Simulation summary

| formula | system | functional | remark | result |
|---|---|---|---|---|
| ZnF₂(110) plus one ZnF₂ unit | ligand transfer F* + TiCl4 → Cl* + TiFCl3, which hands Cl to the added Zn atom (originally bonded to 5 F), 1.65 nm² supercell | HSE06-D3(BJ)//r2SCAN+rVV10 | not checked against measurements; the product has a lower form | overall reaction energy, separated reactants to separated products -0.40 eV; E_des of the gaseous product 0.98 eV |
| F adatom on Mo(100) | 1.3 F atoms per nm², energetically preferred site | rev-vdW-DF2 | - | height h of F above the top atoms of the bare surface 1.73 Å; shortest d(F–Mo) 2.15 Å; F Bader charge -0.71 e |
| MoO₂I₂(ads) → MoOI₂(ads) + O(ads) on tetragonal MoSi₂(110) (Mo/Si termination) | - | harmonic transition-state theory on r2SCAN+rVV10//rev-vdW-DF2 | the same calculation in rev-vdW-DF2 missed its lab check on barriers; it probably has a faster way to split; no saddle, as the path falls straight to the products | log10 of the forward rate constant in s⁻¹ at 200 °C 13.0; log10 of the forward rate constant in s⁻¹ at 300 °C 13.0; log10 of the forward rate constant in s⁻¹ at 400 °C 12.8; lg(k_rev/s⁻¹) at 300 °C, site-normalised, unit coverages 9.2; log10 of the reactive sticking probability at 300 °C 0.0 |
| B1-MgO/B1-ZnO (111) superlattice | alternating 1 and 1 cation layers, zero stress, space group R3̄m, pseudocubic axes with a ≤ b ≤ c | LDA | the same calculation in r2SCAN+rVV10 missed its lab check | soft TO mode frequency for E ∥ a 171 cm^-1; soft-mode frequency (E ∥ b) 171 cm^-1; soft phonon frequency for polarization along c 171 cm^-1; relative weight of the soft mode in the phonon part of the permittivity (E ∥ a) 0.30; b-axis soft-mode contribution normalized to the b-axis ionic dielectric constant 0.30; soft-mode dielectric strength normalised to the sum over all polar phonons (E ∥ c) 0.30 |